DFT-LDA run on Ge3C in P-3m1, trigonal finished: wavenumber of the lowest-lying optical phonon at the Brillouin zone centre (negative if imaginary) = 51.00 cm⁻¹
EAM (force field) run on ZrTaFe2 in P4/mmm, tetragonal finished: wavenumber of the lowest-lying optical phonon at the Brillouin zone centre (negative if imaginary) = 121.2 cm⁻¹
GGA-PBEsol run on TaTi5C3N3 in P4mm, tetragonal finished: wavenumber of the lowest-lying optical phonon at the Brillouin zone centre (negative if imaginary) = 113.9 cm⁻¹, ρph(300 K) in the ab plane = 21.02 uOhm cm, phonon resistivity ρph parallel to c at T = 300 K = 20.69 uOhm cm, electron-phonon coupling strength λ = 0.650, mean free path of electrons at 300 K = 4.730 nm
r²SCAN run on GaAl2N3 in P4/nmm, tetragonal, (110)-plane biaxial strain: -1.2% finished: wavenumber of the lowest-lying optical phonon at the Brillouin zone centre (negative if imaginary) = 150.7 cm⁻¹, average lattice thermal conductivity at 300 K = 24.96 W m⁻¹ K⁻¹, lattice thermal conductivity perpendicular to the c axis at 300 K = 28.08 W m⁻¹ K⁻¹, c-axis lattice thermal conductivity at 300 K = 18.73 W m⁻¹ K⁻¹, average κL at 300 K (isotopically pure) = 25.12 W m⁻¹ K⁻¹